First-principles data

[binary-encounter-Bethe (BEB) theory on G0W0 levels//ωB97X-D3(BJ)] gaseous CH4, name: methane (remark: not checked against measurements): electron kinetic energy at the ionisation cross-section peak (E_peak) = 74 eV
[binary-encounter-Bethe (BEB) theory on Hartree-Fock orbitals with an ωB97M-V threshold] gaseous S(NHMe)(NEtMe), name: (ethylmethylamido)(methylamido)sulfur (remark: not checked against measurements): electron kinetic energy at the ionisation cross-section peak (E_peak) = 74 eV